Simulation summary

formula  symmetry  case  functional  remark  result
reaction Co(Me-amd)2* → Co(Me-amd)* + Me-amd* on Si-terminated CoSi2(111) precovered with 16.1 Si per nm²  -  1.49 nm² cell, Me-amd: N,N'-dimethylacetamidinate  harmonic transition-state theory on RPBE//rev-vdW-DF2  the saddle has no imaginary mode on a rigid slab; may be too fast, as any rise to the separated fragments isn't counted  log10 of the forward rate constant in s⁻¹ (200 °C) 7.1; log10 of the forward rate constant in s⁻¹ (300 °C) 8.1; log10 of the forward rate constant in s⁻¹ (400 °C) 8.8; log10 of the reaction probability per collision from the gas (300 °C) -2.3
B-Nb2O5  C2/c  interstitial Ni  DD-RSH-CAM  a lower state may be missing; less sure for a partly filled d or f shell; this method missed its lab check  transition level above valence band (+4/+3) 0.70 eV; transition level below conduction band (+4/+3) 4.11 eV; transition level above valence band (+3/+2) 1.05 eV; transition level below conduction band (+3/+2) 3.77 eV
4H-SiC  -  B–Mg defect pair (BSi–MgSi), 4H polytype, charge -1, spin 1, on the quasi-cubic site of Si and the quasi-cubic site of Si, about C1 symmetry, nucleus: C with 1 B at 1.78 Å and 3 Si at 1.88 to 1.90 Å, 2.63 Å from the atom with the most spin  HSE06  the ground state is unsure  principal ¹³C hyperfine value (smallest in size) 24.4 MHz; principal ¹³C hyperfine value (middle in size) 24.7 MHz; principal ¹³C hyperfine value (largest in size) 39.1 MHz; core-polarization part of the isotropic ¹³C hyperfine coupling -5.01 MHz
gaseous CoCp(CO)(thf)  -  name: carbonyl(cyclopentadienyl)(tetrahydrofuran)cobalt  ωB97M-V//ωB97X-D3(BJ)  spin-contaminated  Co 3d share of the extra electron's orbital in the fragmented anion 70 %; Co 4s share of the extra electron's orbital in the fragmented anion 21 %; root-mean-square radius of the extra electron's orbital in the fragmented anion 1.3 Å
triclinic Ge₄Se₃S  P1̄, no. 2  substitutional Rh on the Ge site (RhGe), an ordered alloy, on the 2i site with 1 S + 2 Se neighbours at a mean 2.53 Å  r²SCAN+rVV10 with HSE06 band edges  a lower state may be missing; such peaks were too low in GaN  emission peak if radiative (hole capture at charge -1) 0.44 eV
GaAs  -  S–Sn defect pair (SAs–SnGa), charge 0, atom: Sn with 3 As at 2.68 to 2.69 Å and 1 S at 3.13 Å, part of the defect  r2SCAN  -  Bader charge of Sn (ground state) 0.62 e
surface reaction AlH(CH₃)₂* → AlH(CH₃)* + CH₃* on η2 CuAl(001) (Al/Cu termination, b < c < a setting)  -  -  harmonic transition-state theory on RPBE//rev-vdW-DF2  no saddle was found on the path  log10 of the forward rate constant in s⁻¹ (200 °C) 13.0; log10 of the forward rate constant in s⁻¹ (300 °C) 13.1; log10 of the forward rate constant in s⁻¹ (400 °C) 13.1; log10 of the backward rate constant in s⁻¹ (300 °C, per site at unit coverages) 8.2; log10 of the reaction probability per collision from the gas (300 °C) 0.0
near-interface Ga-O bond in amorphous SiO₂/β-Ga₂O₃(2̄01)  -  0.0 Å into the β-Ga2O3 from interface 1, total charge 0, reaction: Ga-O + NH3 → Ga-NH2 + H-O  HISS  one path at one site in one model; an end point may not be fully relaxed; the path dips below its start; not checked against measurements  reaction energy (final less initial state) 0.61 eV
short-circuited capacitor of tetragonal P4mm PbZr₀.₅Ti₀.₅O₃(001) with Rh-terminated RhAl(001) electrodes  -  16 cation planes thick, ending in (Zr,Ti)O2 below and PbO above, ordered alloy, CsCl-type RhAl strained to fit the film, abrupt single-domain model, polarized away from the top interface  r²SCAN+rVV10  not checked against measurements; the electrode is strained by up to 5.2%; a band edge is near the Fermi level in r2SCAN+rVV10, so carriers may spill into the film  out-of-plane electric field in the film (negative if it opposes the polarization) -5.1 MV/cm
amorphous In-Ga-Zn oxide (In:Ga:Zn = 1:2:1)  -  O atom (of those within 4 Å) whose 1s level changes most at an O vacancy (charge 0)  r²SCAN with a full core hole  such values missed their lab check; a learned potential made the glass; some sites include a lasting rearrangement of the glass  shift of the onset of the O K-edge absorption (relative to the same atom without the defect, mean over the 4 sites where it's bonded to 1 In and 2 Ga) -0.29 eV; shift of the onset of the O K-edge absorption (relative to the same atom without the defect, mean over the 9 sites where it's bonded to 1 In, 1 Ga and 1 Zn) -0.26 eV; shift of the onset of the O K-edge absorption (relative to the same atom without the defect, mean over the 3 sites where it's bonded to 1 In, 1 Ga and 2 Zn) -0.42 eV; shift of the centroid of the O K-edge absorption (relative to the same atom without the defect, mean over 32 sites) 0.00 eV; shift of the centroid of the O K-edge absorption (relative to the same atom without the defect, lowest of 32 sites) -0.37 eV; shift of the centroid of the O K-edge absorption (relative to the same atom without the defect, highest of 32 sites) 0.75 eV
amorphous In-Zn oxide (In:Zn = 2:1)  -  Zn atom (bonded to 4 O; 2.49 Å from the defect) at interstitial H (charge +1; as a hydroxyl; nearest metals Zn at 2.4 Å, Zn at 2.5 Å, In at 2.6 Å, Zn at 2.6 Å and Zn at 3.0 Å)  r2SCAN  such values missed their lab check; a learned potential made the glass  quadrupole coupling C_Q of ⁶⁷Zn 15.4 MHz; field-gradient asymmetry η 0.52
aqueous [Y(C2H6O7P2)(H2O)7]⁺  -  capped square antiprismatic, singlet, ligand bound by 2 phosphoryl O, protonated at alcohol O and phosphoryl O ×2; ligand, in any protonation state: 1-hydroxyethane-1,1-diphosphonate  ωB97M-V/SMD//B3LYP-D4 with no outer waters  -  HOMO energy -9.929 eV; LUMO energy (may be a diffuse state) 0.435 eV; continuum solvation energy -481.2 kJ/mol; dipole moment (about the center of mass) 27.22 D